Simulation summary

(112̄0)-oriented Pt₂YbB surface (No. 180), 6.2 Å thick / HISS / calculated bandgap: 0.00 eV
SnCu₄ (No. 125) / r²SCAN / cell volume per atom: 14.7 A^3/atom
La₄Mg₅Ca (No. 123) / PBEsol / incompressibility: 34 GPa
Ir₅Ge₇ (No. 107), neutral iridium-on-germanium antisite defect (5-fold site), cell size N_atoms = 36 / r²SCAN / average nearest-neighbor outward relaxation at the defect site: 0.018 Å / maximum host-atom displacement: 0.085 Å
Cd3Hg2SeTe4 (Imm2), (100) surface, 9.1 Å film / HSE06 / nearest-neighbor distance averaged over all atoms: 2.738 Å / film thickness (nucleus to nucleus): 7.579 Å / shortest interatomic contact: 2.613 Å
InPd₂Sb (No. 14) / LDA / calculated bandgap: 0.00 eV
(101)-oriented U₂O₂Te surface (No. 139), 3.7 Å thick / PBEsol+SOC / largest local magnetic moment (spin contribution): 2.327 μB / maximum on-site orbital magnetic moment (absolute value): 2.884 μB
SnCu₂Cl₆ (No. 148), two-dimensional (2D) nanosheet, 1 layer thick / rVV10 / CBM depth below vacuum: 5.76 eV
AgPdSrBa (No. 5) / LDA / average DOS within approximately ±0.4 eV of the Fermi level: 0.521 states/eV per atom
double perovskite Ba₂NaO₆I / HSE06 / cell volume per atom: 14.5 A^3/atom
(112̄0)-oriented V₂NbC₂ surface (No. 166), 10.5 Å thick / SevenNet-0 (machine-learned potential) / surface energy σ: 2.81 J/m²
Ga₄PAs₂Sb (No. 111), neutral interstitial oxygen atom, 32-atom host supercell, chemical potentials taken from the elemental phases / HSE06 / energy of formation: -1.59 eV
Ir₄Ta₄Sr₃Ba (No. 107) / r²SCAN / average DOS within approximately ±0.4 eV of the Fermi level: 0.752 states/eV per atom / enthalpy of mixing ΔH_mix from the P4/nmm end members SrTaIr and BaTaIr: 4.085 meV/atom
Ti₂LaKO₆ (No. 123), nitrogen substituting for oxygen (site 3 of 3), 1 out of 24 / r²SCAN / substitution energy: 5.63 eV
TiW₂HfSi₄ (No. 6), aluminum substituting for silicon (site 1 of 4), 1 out of 16 / r²SCAN / average DOS within approximately ±0.4 eV of the Fermi level: 0.466 states/eV per atom
Sn₂Mg₂PAs₃ (No. 5), nitrogen substituting for phosphorus, 1 out of 4 / evGW0@r2SCAN / calculated widest DOS gap near the Fermi level EF: 1.041 eV / calculated energy gap between occupied and unoccupied states: 1.041 eV
HfPdCuGa (F-43m), Zr substituting for Hf, 1 in 8 / rev-vdW-DF2 / average DOS within approximately ±0.4 eV of the Fermi level: 0.375 states/eV per atom
ZnLiFrPo₂ (No. 119) / HISS / calculated bandgap: 1.53 eV
Ir₃Y (No. 12) / PBEsol / lattice constant a: 9.092 Å / cell length b: 5.249 Å / c lattice constant: 9.191 Å
Ba2VO4 (I4/mmm), (001) surface, 6.6 Å film / MS0 (remark: doubtful: it includes the strain energy of another functional's geometry) / surface energy σ: 0.34 J/m²
CuNi₃Pt₂ (No. 123) / EAM (force field) / cell volume per atom: 12.1 A^3/atom
KMgTlSiTe4 (I222), Br substituting for Te, 1 in 16 / r2SCAN+D3(BJ)-ATM (remark: doubtful: it includes the strain energy of another functional's geometry) / substitution energy: -0.28 eV
Sn7Ge2Si5 (Imm2) / LDA / average DOS within approximately ±0.4 eV of the Fermi level: 0.124 states/eV per atom
Bi2SeO6 (Ccce), (110) surface, 5.3 Å film / HISS+SOC / E_vac − E_VBM: 7.69 eV